formula	symmetry	functional	states at the Fermi level [per eV per atom]
HfRh4Zn3	P4/mmm	r2SCAN meta-GGA	0.33
orthorhombic Sc2Ir5Sb	No. 55	r2SCAN meta-GGA	0.45
Ti10Ga6N	P-31m	r2SCAN meta-GGA	0.59
tetragonal Mg4AlSn	No. 123	r2SCAN meta-GGA	0.33
orthorhombic Ca2Ru3Ir2B4	No. 69	r2SCAN meta-GGA	0.55
K6InSn2	R-3m	r2SCAN meta-GGA	0.36
LaPd8Cu4	I4/mmm	r2SCAN meta-GGA	0.37
monoclinic Ti10Nb4Ga	No. 12	r2SCAN meta-GGA	1.20